Simulation summary

Ca on La's site in rhombohedral LaAlO3 in R-3c (in its lowest form at each charge) was studied in hybrid DFT (HSE06) (remark: rough, as the host's stress is far from linear; the supercell may bias an open shell's anisotropy; not checked against measurements), where its ∂E^f/∂ε_biax, (001) plane, tensile ε > 0, q = +1, E_F = VBM equals -6 meV/%, its minimum ∂E_form/∂ε over orientations, uniaxial tension along [100] with lateral relaxation, charge state +1, Fermi level at E_v equals -68 meV/% and its upper limit over orientations of the formation energy vs. tensile strain slope, uniaxial stress along [100], charge +1, Fermi energy at the valence band edge equals 32 meV/%.